Calculated properties

- excess nitrogen atom in a-Ru72B28, in one cell, at the highest saddle of the easiest endless path, with nearby atoms Ru 1.90, Ru 1.92, Ru 2.00, Ru 2.03, B 2.05 Å away: r2SCAN (remark: a learned potential made the glass; no mode is imaginary here, as the unstable one also moves the host) lowest of the three normal-mode frequencies of nitrogen in a rigid host 167 cm-1, middle of the three N normal-mode frequencies in a rigid host 536 cm-1, ν_max of the three N modes (host fixed) 742 cm-1
- a-In-Ga-O (cation ratio In:Ga = 1:2), H atom (of a hydroxyl; nearest O at 0.981 and 1.86 Å; its O has Ga at 1.81 Å (which has 4 O), Ga at 2.06 Å (4 O)) at interstitial H (charge -1; as a hydroxyl; nearest metals Ga at 2.4 Å, Ga at 2.5 Å, Ga at 2.7 Å, Ga at 2.8 Å and In at 3.2 Å): r2SCAN (remark: such values missed their lab check, which had only other elements; a learned potential made the glass; it may ionize in a larger cell; metals trap two of the electrons, and in HSE06 such forms are almost never as stable as charge +1) ²H QCC (C_Q) 0.241 MHz, ηQ 0.09
- zircon-type hafnium silicate, defect pair of a silicon antisite on the hafnium site and aluminum substituting for silicon, charge -2, spin 1/2, about C1 symmetry, nucleus: O with 1 Si at 1.67 Å, 1 Al at 1.75 Å and 1 Hf at 2.22 Å, 1.67 Å from the atom with the most spin: PBEsol on HSE06 geometries isotropic ¹⁷O HFCC -55.8 MHz, axial component of the ¹⁷O hyperfine tensor, (A∥ − A_iso)/2 -8.37 MHz, ¹⁷O quadrupolar coupling constant CQ -3.36 MHz, net unpaired spin inside the atomic Voronoi polyhedron 0.052 electrons
- amorphous In-Ga oxide (In:Ga = 1:5), Ga atom (bonded to 5 O; 3.93 Å from the defect) at an O vacancy holding two H (charge 0; as two H on metals; the missing O was bonded to 1 In and 2 Ga; nearest metals Ga at 1.6 Å, Ga at 2.1 Å, In at 2.4 Å, Ga at 3.2 Å and Ga at 3.6 Å): r2SCAN (remark: such values missed their lab check; a learned potential made the glass) C_Q (e²qQ/h) of ⁷¹Ga 8.5 MHz, ηQ 0.70
- reaction Al(CH3)3(g) + 1/3 [CuCl]3(g) → Cu(s) + Al(CH3)2Cl(g) + CH3(g): optB88-vdW//rev-vdW-DF2 (remark: this method missed its lab check, putting depositions too far uphill) reaction energy without zero-point or thermal corrections 0.34 eV, reaction free energy at 200 °C with each gas at 1 bar -0.14 eV, reaction free energy at 300 °C with each gas at 1 bar -0.23 eV, reaction free energy at 400 °C with each gas at 1 bar -0.31 eV
- a-Ga-Zn-O (cation ratio Ga:Zn = 1:1), O atom (bonded to 2 Ga and 1 Zn; 2.71 Å from the defect) at an O vacancy holding one H (charge -1; as H on metal; the missing O was bonded to 1 Ga and 3 Zn; nearest metals Zn at 1.7 Å, Zn at 1.9 Å, Ga at 2.2 Å, Zn at 2.6 Å and Ga at 3.2 Å): r2SCAN (remark: not checked against measurements; a learned potential made the glass; metals trap two of the electrons; without the cell's charged background, about 0.2 eV higher per unit of positive charge; with the core hole its sign may differ) O 1s binding energy shift in the initial-state approximation, relative to the O mean in the pristine film -0.07 eV, change in the atom's initial-state O 1s binding energy on introducing the defect -0.26 eV
- breakdown of surface-bound CH3CH to adsorbed CH3 and CH fragments on (010)-oriented ScSi (Sc/Si surface termination, unit cell edges c < a < b): harmonic transition-state theory on rev-vdW-DF2 (remark: this method missed its lab check on barriers) log10(kf/s⁻¹) at 200 °C 3.6, log10(kf/s⁻¹) at 300 °C 5.2, log10(kf/s⁻¹) at 400 °C 6.4, log10 of the reverse rate constant in s⁻¹ at 300 °C, per site at unit coverages 0.4
- aqueous cleavage of the Si-As bond of SiH2(OH)-AsH2 (a cluster model of arsenic-doped silicon) by acid hydrolysis with H3O⁺, 3 additional explicit H₂O, etchant at 1 mol L⁻¹, associative reaction path: PBE0-D3(BJ)/SMD//B3LYP-D4 (remark: this method missed its lab check; probably too high, as the hydronium must stay beside the bond) Gibbs free energy of the reactant complex relative to the separated reactants at 25 °C 25.1 kJ/mol, Gibbs energy of TS1 with respect to the separated reactants at 25 °C, step with 2 H transfers 73.9 kJ/mol, free energy at 25 °C of the 1st intermediate, before bond scission, taking the separated reactants as zero 61.1 kJ/mol, G_rel of intermediate 2 (adduct, 25 °C, reference: reactants at infinite separation) 43.8 kJ/mol, ΔG(separated reactants → product complex) at 25 °C -22.0 kJ/mol
- In-site-doped InP (F-43m) with 6.1×10²⁰ Mn atoms per cm³ (3.12% of that sublattice), periodic neutral doping, host r2SCAN-rVV10 lattice, site symmetry -43m, without spin-orbit coupling: LAK on r²SCAN geometries (remark: not checked against measurements) valence band maximum minus Fermi energy for the pristine crystal with an equal number of holes in the rigid-band picture 0.166 eV, N(EF) of the undoped host with rigid bands at the same hole concentration 5.7e+21 per eV per cm³
- luzonite Ga0.75Al0.25As (space group #215), sodium substituting for aluminum, ordered phase of the alloy: HSE06 free-to-bound emission linewidth at room temperature (electron capture in charge state -1) 0.31 eV
- cobalt (553) surface (space group #225), non-reconstructed, misoriented from the (111) plane: RPBE on rescaled PBEsol geometries (remark: not checked against measurements) electron work function 4.51 eV; vs experiment: Co (fcc, Fm-3m): work function 5 eV
- hydroxylated m-HfO2(-111) (2.3 terminal OH nm⁻², 2.3 bridging OH nm⁻²), reaction O-Zr(NMe2)3* + H2O → O-Zr(NMe2)2(OH)* + HNMe2 (co-reactant's ligand exchange; following O-H* + Zr(NMe2)4 → O-Zr(NMe2)3* + HNMe2; the grafted Zr is bonded to two O of the surface), lateral cell area of 1.31 nm²: transition-state theory on r²SCAN+rVV10 (remark: this method missed its lab check on barriers; the barrier may be largely the molecule's release from another site) log₁₀ of the rate of crossing the barrier from the gas, per free site, in s⁻¹, at p = 1 Torr and T = 400 °C 1.3, log10(k/s⁻¹) from the adsorbed state at 100 °C -5.1, log10(k/s⁻¹) from the adsorbed state at 200 °C -1.3, log10(k/s⁻¹) from the adsorbed state at 300 °C 1.2, log10(k/s⁻¹) from the adsorbed state at 400 °C 2.9
- gas-phase protolysis Ni(dmap)2 + N2H4 → Ni(NH2NH)(dmap) + Hdmap, Hdmap: 1-dimethylamino-2-propanol, dmap: 1-dimethylamino-2-propoxide: transition-state theory with Eckart tunneling on ωB97M-V//ωB97X-D3(BJ) (remark: this method missed its lab check on rates; spin-contaminated; part of the path wasn't followed, so the barrier may be higher) log10 of the high-pressure-limit rate constant (cm³ molecule⁻¹ s⁻¹) at 100 °C -23.4, log10 of the high-pressure-limit rate constant (cm³ molecule⁻¹ s⁻¹) at 200 °C -21.4, log10 of the high-pressure-limit rate constant (cm³ molecule⁻¹ s⁻¹) at 300 °C -20.2, log10 of the high-pressure-limit rate constant (cm³ molecule⁻¹ s⁻¹) at 400 °C -19.2
- h-boron nitride, boron antisite on the nitrogen site, at the measured lattice, charge +1, spin 1/2, about C1 symmetry, nucleus: B with 3 N at 1.44 to 1.46 Å, 3.83 Å from the atom with the most spin: r²SCAN on HSE06 geometries (remark: the state is in doubt) ¹¹B quadrupolar coupling constant CQ 3.68 MHz, net unpaired spin inside the atomic Voronoi polyhedron 0.014 electrons
- amorphous Al2O3 on amorphous In3GaZn2O8, O vacancy with added N (charge -1; 6.8 Å into the amorphous In3GaZn2O8 from the interface; nearest its centre are N at 0.0 Å, In at 2.1 Å and In at 2.1 Å) in a stack: PBEsol on HSE06 geometries (remark: atoms' shifts narrowly missed their lab check; one small model of the interface; includes a wider rearrangement of the stack) defect-induced In 3d core-level binding energy shift (initial-state approximation, single atom at 2.1 Å from the defect centre, lower-valued of 2 groups there) -0.23 eV, defect-induced In 3d XPS binding energy shift in the initial-state approximation for the one atom of the higher-valued of 2 types located 2.1 Å from the center of the defect -0.05 eV, defect-induced In 3d core-level binding energy shift (initial-state approximation, single atom at 2.2 Å from the defect centre, lower-valued of 2 groups there) -0.30 eV, defect-induced In 3d XPS binding energy shift in the initial-state approximation for the one atom of the higher-valued of 2 types located 2.2 Å from the center of the defect -0.11 eV, defect-induced initial-state ΔEB(O 1s) for one atom at a distance of 2.7 Å from the defect center -0.36 eV, defect-induced initial-state ΔEB(O 1s) for one atom at a distance of 2.8 Å from the defect center -0.01 eV
- CH3 adsorbed on Al/Sc-terminated Al3Sc(111) precovered with 8.6 Cl per nm², 1.16 nm² cell: rev-vdW-DF2 shortest C–Al bond length between adsorbate and surface 2.09 Å, shortest C–Sc bond length between adsorbate and surface 2.52 Å, longest intra-adsorbate C-H bond length 1.11 Å
- clean (10-10)-oriented AlN surface, Al atom (bonded to 2 C, and to N of the surface) of intact adsorbed AlEt3, adsorbed at a surface density of 1.08 × 10¹⁴ per cm²: r²SCAN ΔSCF on r²SCAN+rVV10 geometries (remark: its lab check passed, but had no case like this; partly dissociated, with a bond stretched by over 18%; its calibration, in a metal, may not carry over; at best metastable, as a reacted form is lower) EB(Al 2p3/2) (adsorbate-free surface E_vac = 0, calibrated to one experimental line) 78.17 eV
- an extra Ar atom in amorphous WN, in one cell, at the most stable site, with nearby atoms W 2.54, N 2.64, N 2.68, N 2.69, W 3.02, W 3.19 Å away: r2SCAN (remark: a most stable site has a host atom moved to another place, and a lower one may have been missed; a learned potential made the glass) net Bader charge of the argon atom -0.04 e, approximate partial volume of Ar 32.6 Å^3, max. host atom displacement (W moves most) 2.06 Å
- interstitial C near the interface of Si4O5N2 on Si(001), 0.7 Å into the Si from interface 2, bonded to 1 H + 3 Si at charge +2, bonded to 3 Si at charge -2, Fermi level at the VBM of Si, against graphite: HSE06 (remark: one site in one model; includes a wider rearrangement of the stack; its rebonding leaves an atom further out short of a bond; not converged with the cell's size; not checked against measurements) defect formation energy E_f for q = -2 4.94 eV
- H2* + F* → HF* + H* on Mo(321) (10.8 F/nm² precoverage), lateral cell area: 1.11 nm²: r²SCAN+rVV10//rev-vdW-DF2 (remark: the same calculation in rev-vdW-DF2 missed its lab check on clean surfaces' barriers; it binds differently on the clean surface) ΔΔE_TS (covered − clean, each vs. gas phase) 1.16 eV
- (101) surface of α-cristobalite SiO2 with a single-silanol density of 4.9 nm⁻², etch step (*NH)SiF(CH3)2 + HF(g) + H2O(g) → *NH2 + H2O(g) + SiF2(CH3)2(g) (HF breaking the last Si-N back bond, with H2O as the proton's relay), 1.63 nm² slab model: r²SCAN+rVV10 outward dipole difference per cell, μ_final − μ_initial, between the surfaces after and before the step, with any gaseous product desorbed -0.26 e Å
- first intermediate in the aqueous cleavage of the Si-C bond of SiF3-CF3 (a cluster model of a low-k film, as made or after a plasma) by HF2⁻, 3 further explicit waters, etchant at 1 mol/L, associative path; at this point: adduct: ωB97M-V/SMD//B3LYP-D4 WBI(Si–C_leaving) 0.62, q_IAO(central Si) 1.94 e, q_IAO(leaving C) 0.54 e
- a-Ga-Zn-O (cation ratio Ga:Zn = 5:1), O atom (bonded to 3 Ga; 3.97 Å from the defect) at two interstitial H from a split H2 (charge 0; as one H on metal and a hydroxyl; the metals nearest to either H are Ga at 1.6 Å, Ga at 2.4 Å, Ga at 2.5 Å, Zn at 2.8 Å and Ga at 3.0 Å): r2SCAN (remark: not checked against measurements; a learned potential made the glass; with the core hole its sign may differ) O 1s binding energy shift in the initial-state approximation, relative to the O mean in the pristine film -0.06 eV, change in the atom's initial-state O 1s binding energy on introducing the defect -0.07 eV
- hydroxylated w-ZnO(0001) with a bridging OH coverage of 5.6 nm⁻², surface O atom (bonded to H and 2 Zn; donating an H bond to O; 0.1 Å above the adsorbate-free surface's top heavy atom) beside the adsorbed product of the step O-H* + Ga(NMe2)3 → O-Ga(NMe2)2* + HNMe2, adsorbed at a surface density of 0.92 × 10¹⁴ per cm²: r²SCAN ΔSCF on r²SCAN+rVV10 geometries (remark: its lab check passed, but had no case like this; the slab has an unscreened polarization field; the slab's own field lowers the top's lines by roughly 0.2 eV against the substrate's; the product may have lower forms; less sure, as electrons probably drifted into a level that the hole pulls down) EB(O 1s) (adsorbate-free surface E_vac = 0, calibrated to one experimental line) 533.51 eV, EB(O 1s) − EB(substrate O 1s) 0.23 eV
- bare Al(111), ordered monolayer of the phosphonic acid C6H2F5O3P (R-PO(OH)2 → RPO3H* + ½ H2, R = pentafluorophenyl), 3.63 molecules per nm², 2 per cell: rev-vdW-DF2 (remark: this kind of calculation missed its lab check; such changes were mostly too negative; a thicker slab binds a little more weakly) work function difference (coated minus uncoated) -0.22 eV
- dissociation of Mo(NH2)Cl5* into MoCl5* and NH2* on Mo/N-terminated β-Mo2N(001): harmonic transition-state theory on optB88-vdW//rev-vdW-DF2 (remark: the same calculation in rev-vdW-DF2 missed its lab check on barriers; the path may rise further; only an estimate, as no saddle converged; further bonds break past the saddle) log10(kf/s⁻¹) at 200 °C 8.5, log10(kf/s⁻¹) at 300 °C 9.3, log10(kf/s⁻¹) at 400 °C 9.8, log10 of the reverse rate constant in s⁻¹ at 300 °C, per site at unit coverages -9.7
- AlOF (amorphous), ligand transfer F* + AlH(CH3)2 → H* + AlF(CH3)2, which hands H to a top Al atom (originally bonded to 4 F and 2 O), A = 1.39 nm² per surface cell: r²SCAN+rVV10 (remark: one site of one small amorphous model; the ligand ends on another atom; the starting site has a lower form) ZPVE correction to ΔE_rxn (separated products relative to separated reactants) 0.04 eV
- fluorinated (001)-oriented m-ZrO2 slab with 7.5 bridge-bonded F atoms per nm², C atom (in C3H9Si; bonded to 3 H and Si; C-Si 1.86 Å; one of 2 alike) of reacted SiMe3Cl (split into C3H9Si (on O) and Cl (on Zr)), adsorbed at a surface density of 0.93 × 10¹⁴ per cm²: r²SCAN on r²SCAN+rVV10 geometries (remark: other products may be lower) ground-state q_Bader(C) -0.73 e, final-state partial charge on C from Bader analysis, including the charge of the core hole -1.42 e, adsorbate Bader electron gain in the core-hole state (overstates charge transfer) 0.13
- ordered Hf0.5Zr0.5O2 (space group #7), defect pair of a hydrogen interstitial and magnesium substituting for hafnium, total magnetization (μB): 1 for q = +2, 0 for q = +1, metastable minimum for q = +1: r2SCAN (remark: one charge would lose its carrier to a band; such values missed their lab check) 1D effective phonon energy ħΩ, charge +2, +2/+1 CCD 27 meV, energy released on relaxing charge state +1 from the equilibrium geometry of charge state +2 to its own 1.14 eV, Huang–Rhys factor in charge state +1, starting from the geometry of charge state +2 30, 1D effective phonon energy ħΩ, charge +1, +2/+1 CCD 32 meV, free-to-bound emission linewidth at 0 K (electron capture in charge state +2) 0.54 eV
- bare amorphous Al2O3, surface O atom (bonded to 2 Al, and to Al of the adsorbate; level with the adsorbate-free surface's top heavy atom) beside intact adsorbed AlMe3, coverage 0.90 per nm²: r²SCAN on r²SCAN+rVV10 geometries (remark: one small patch, and a learned potential made the glass; at best metastable, as a reacted form is lower) ground-state q_Bader(O) -1.68 e, final-state partial charge on O from Bader analysis, including the charge of the core hole -0.95 e
- ZrSiO4 in the amorphous state, one H2O molecule, at one cell's bottleneck, in a ring of 1 Zr, 6 Si and 7 O atoms, centred 1.88 Å from the nearest atom of the undisturbed glass, closest contact H to O 1.92 Å: transition-state theory on r²SCAN+rVV10 (remark: not checked against measurements; a learned potential made the glass; for the intact gas, which may also react with the glass; a lower path may be missing; uncertain by an order of magnitude or more; a real film may be far more permeable) log10 permeability coefficient (mol m⁻¹ s⁻¹ Pa⁻¹) for that cell at 200 °C, dilute gas -22.1, log10 permeability coefficient (mol m⁻¹ s⁻¹ Pa⁻¹) for that cell at 400 °C, dilute gas -20.2, log10 permeability coefficient (mol m⁻¹ s⁻¹ Pa⁻¹) for that cell at 900 °C, dilute gas -18.2
- P-site-doped GaP (F-43m) with 7.7×10²⁰ Si atoms per cm³ (3.12% of that sublattice), periodic neutral impurities, r2SCAN lattice of the undoped host, spin-orbit coupling neglected: r2SCAN (remark: not checked against measurements) shift of the valence band maximum on doping, referenced to the host atomic cores 0.162 eV, fraction of spectral weight preserved at the valence band edge 90 %, fraction of the valence band edge state on silicon 5.6 %, shift of the conduction band minimum on doping, referenced to the host atomic cores 0.042 eV, conduction-band-edge spectral weight after doping 99 %, Si-projected weight of the conduction-band edge 0.6 %